First-principles data

CaCu5-type LaCo<sub>5</sub> | r²SCAN+rVV10 | magnetization M: 1.29 μB per atom; vs experiment: saturation moment per atom 1.18 μB (CaCu5 type)